First-principles data

rhombohedral ordered Ta0.4Nb0.6C (R-3m) / PET-MAD-S 1.6 (machine-learned potential) (remark: without LO-TO splitting) / highest zone-center phonon frequency 603 cm⁻¹